| crystal | symmetry | system | functional | result |
|---|---|---|---|---|
| F5MnSbSr3 | P63mc, hexagonal | - | r2SCAN+U | net magnetic moment μ 0.00 Bohr magnetons per atom |
| Bi2MnSnS6 | R3 | - | r2SCAN+rVV10 | calculated minimum vertical gap between the valence and conduction bands 0.89 eV |
| AsCu3Te4 | Cm, monoclinic | (20-1) facet | r2SCAN+rVV10 | surface energy σ 0.32 J m⁻² |
| Sr27Se20S6 | R-3m | - | r2SCANh | first-stage gravimetric selenium release capacity 38.2 % |
| Bi6Mg10MnTe2 | P3m1, trigonal | - | r2SCAN+rVV10 | calculated band gap E_g 0.68 eV |
| AuCuS | Cmcm, orthorhombic | - | derived from AFQMC on cohesion (with the RPA's size correction) | cohesive energy gain due to electron correlation 1.96 eV atom⁻¹ |
| CrB-type YGe | Cmcm | - | r2SCAN meta-GGA | formation energy -0.98 eV atom⁻¹ |
| AlAs3BaFeLi2 | Pmmn, orthorhombic | double counting: fixed, bands: r2scan, kelvin: 600 | r2SCAN+DMFT at 600 K with a fixed double counting | smaller of the magnetic-ion shares of the valence and conduction band edge states in DMFT, taken as 0 when no gap exists or a wide band sets it 0.00 % |
| Au4Pd2V5 | I4/mmm, tetragonal | - | r2SCAN meta-GGA | volume per atom 15.6 Å^3/atom |
| Lu3MgZrN5 | P3m1 | - | HSE06 hybrid DFT | calculated minimum vertical gap between the valence and conduction bands 2.36 eV |
| ClI2Sb | P1, triclinic | - | AMSET (on r2SCAN's bands) | μ_n in the cell 3.6 cm²/(V s); μ_h in the photovoltaic cell 2.3 cm²/(V s) |
| Cr5HfNb6Se18 | P-31m, trigonal | - | r2SCAN meta-GGA | bulk modulus 67 GPa |